Calculated properties

alpha-quartz silica [P3_221], C_O, charge 0, spin 1, about C1 symmetry, nucleus: O with 2 Si at 1.61 to 1.62 Å, 2.79 Å from the atom with the most spin / PBEsol on HSE06 geometries / isotropic ¹⁷O hyperfine coupling a -1.24 MHz / axial ¹⁷O hyperfine coupling b (A∥ = a + 2b) -2.48 MHz / quadrupole coupling eQVzz/h of ¹⁷O -4.85 MHz / net spin on the atom (in its Voronoi cell) 0.035 electrons
m-hafnia, F_O–F_i pair, charge -1, spin 1/2, on the O site with 3 Hf at a mean 2.08 Å, about C1 symmetry, nucleus: O with 4 Hf at 2.12 to 2.30 Å, 2.12 Å from the atom with the most spin / r²SCAN on HSE06 geometries (remark: in a test radical the isotropic part was over 25% off the all-electron value) / isotropic ¹⁷O hyperfine coupling a -7.67 MHz / axial ¹⁷O hyperfine coupling b (A∥ = a + 2b) -5.48 MHz